First-principles data

With BEEF-vdW on rev-vdW-DF2 geometries, we obtain for an ordered monolayer of the phosphonic acid C8H19O3P (R-PO(OH)2 → RPO3H* + H*, R = octyl, H* on a surface anion) on bare anatase TiO2(101) (5.17 molecules per nm², 2 per cell) (remark: this kind of calculation missed its lab check; such changes were mostly too negative; protons moved, so the layer isn't quite the equation's product) a coating-induced vacuum level shift without band bending of -1.40 eV.
With r²SCAN+rVV10 on rev-vdW-DF2 geometries, we obtain for an ordered monolayer of the sulfonic acid C6H6O3S (R-SO3H → RSO3* + ½ H2, R = phenyl) on unmodified tungsten (110) (3.54 molecules per nm², 1 per cell) (remark: this kind of calculation missed its lab check; such changes were mostly too negative) a Φ_coated − Φ_uncoated of -3.34 eV.
Calculations on an ordered monolayer of the phosphonic acid C4H11O3P (R-PO(OH)2 → RPO3H* + ½ H2, R = butyl) on unmodified copper (111) (4.55 molecules per nm², 1 per cell) with optB88-vdW on rev-vdW-DF2 geometries (remark: this kind of calculation missed its lab check; such changes were mostly too negative; noisy by about 0.05 eV) yield a Φ_coated − Φ_uncoated of -1.12 eV.
Calculations on an ordered monolayer of the sulfonic acid C18H38O3S (R-SO3H → RSO3* + ½ H2, R = octadecyl) on unmodified molybdenum (110) (4.77 molecules per nm², 1 per cell) with optB88-vdW on rev-vdW-DF2 geometries (remark: this kind of calculation missed its lab check; such changes were mostly too negative; noisy by about 0.05 eV) yield a Φ_coated − Φ_uncoated of -3.04 eV.
With optB88-vdW on rev-vdW-DF2 geometries, we obtain for an ordered monolayer of the thiol C12H26S (R-SH → RS* + ½ H2, R = dodecyl) on clean TiN(100) surface (4.48 molecules per nm², 2 per cell) (remark: this kind of calculation missed its lab check; such changes were mostly too negative; noisy by about 0.05 eV) a Φ_coated − Φ_uncoated of 0.92 eV.
Calculations on an ordered monolayer of the carboxylic acid C3H6O2 (R-COOH → RCOO* + ½ H2, R = ethyl) on bare Co(0001) (4.76 molecules per nm², 1 per cell) with BEEF-vdW on rev-vdW-DF2 geometries (remark: this kind of calculation missed its lab check; such changes were mostly too negative) yield a Φ_coated − Φ_uncoated of -1.40 eV.
With rev-vdW-DF2, we obtain for an ordered monolayer of the thiol C12H26S (R-SH → RS* + H*, R = dodecyl, H* on a surface anion) on bare wurtzite ZnO(10-10) (2.98 molecules per nm², 1 per cell) (remark: this kind of calculation missed its lab check; such changes were mostly too negative) a coating-induced vacuum level shift without band bending of -1.19 eV.
With rev-vdW-DF2, we obtain for an ordered monolayer of the thiol C7H8S (R-SH → RS* + ½ H2, R = benzyl) on unmodified gold (111) (3.43 molecules per nm², 1 per cell) (remark: this kind of calculation missed its lab check; without the metal adatoms that real thiolates bind; such changes were mostly too negative; without the herringbone reconstruction) a Φ_coated − Φ_uncoated of -1.28 eV.
Calculations on an ordered monolayer of the carboxylic acid C13H10O2 (R-COOH → RCOO* + H*, R = biphenyl-4-yl, H* on a surface anion) on bare (0001)-oriented α-Al2O3 substrate (3.41 molecules per nm², 2 per cell) with BEEF-vdW on rev-vdW-DF2 geometries (remark: this kind of calculation missed its lab check; such changes were mostly too negative) yield a coating-induced vacuum level shift without band bending of -1.26 eV.
With BEEF-vdW on rev-vdW-DF2 geometries, we obtain for an ordered monolayer of the alcohol C12H26O (R-OH → RO* + H*, R = dodecyl, H* on a surface anion) on clean (001) surface of monoclinic WO3 (3.69 molecules per nm², 2 per cell) (remark: this kind of calculation missed its lab check; such changes were mostly too negative; protons moved, so the layer isn't quite the equation's product) a coating-induced vacuum level shift without band bending of -1.97 eV.
Calculations on an ordered monolayer of the silanetriol C4H12O3Si (O-H* + R-Si(OH)3 → O-Si(OH)2R* + H2O, R = butyl) on α-cristobalite SiO2(101) surface with 4.9 single silanol groups per nm² (4.9 molecules per nm², 2 per cell) with optB88-vdW on rev-vdW-DF2 geometries (remark: this kind of calculation missed its lab check; such changes were mostly too negative; the silanes aren't cross-linked) yield a coating-induced vacuum level shift without band bending of -0.16 eV.
Calculations on an ordered monolayer of the sulfonic acid C12H26O3S (R-SO3H → RSO3* + H*, R = dodecyl, H* on a surface anion) on clean (001) surface of monoclinic HfO2 (3.79 molecules per nm², 1 per cell) with r²SCAN+rVV10 on rev-vdW-DF2 geometries (remark: this kind of calculation missed its lab check; such changes were mostly too negative) yield a coating-induced vacuum level shift without band bending of -1.28 eV.
With optB88-vdW on rev-vdW-DF2 geometries, we obtain for an ordered monolayer of the carboxylic acid C12H24O2 (R-COOH → RCOO* + ½ H2, R = undecyl) on unmodified ruthenium (0001) (5.29 molecules per nm², 1 per cell) (remark: this kind of calculation missed its lab check; such changes were mostly too negative; noisy by about 0.05 eV) a Φ_coated − Φ_uncoated of -1.76 eV.
Calculations on an ordered monolayer of the phosphonic acid C12H27O3P (R-PO(OH)2 → RPO3H* + ½ H2, R = dodecyl) on unmodified silver (111) (4.63 molecules per nm², 1 per cell) with r²SCAN+rVV10 on rev-vdW-DF2 geometries (remark: this kind of calculation missed its lab check; such changes were mostly too negative) yield a Φ_coated − Φ_uncoated of -0.72 eV.